Simulation summary

elementary step *Al(acac) → *Al + *acac over Ni(111), acac: acetylacetonate / rev-vdW-DF2 / TS Al···O distance (bond cleavage) 2.70 angstrom / magnitude of the imaginary frequency at the transition state in the rigid-slab approximation 102 cm^-1 / net atomic Bader charges summed over the adsorbate in the transition state -0.08 e / ZPE correction to E_a,fwd -0.10 eV
acac transfer from adsorbed Al(acac)Cl₂ to the Al/Co-terminated CoAl(110) surface to leave adsorbed AlCl₂, acac: acetylacetonate / rev-vdW-DF2 / TS Al···O distance (bond cleavage) 2.21 angstrom / magnitude of the imaginary frequency at the transition state in the rigid-slab approximation 88 cm^-1 / net atomic Bader charges summed over the adsorbate in the transition state -1.51 e / ZPE correction to E_a,fwd -0.04 eV